Q: What does DFT-HSE06 give for orthorhombic Rb4I3BrF4 (space group Amm2)?
A: The E_mix (ref. RbIF and RbBrF, both I4/mmm) is -8.791 meV/atom.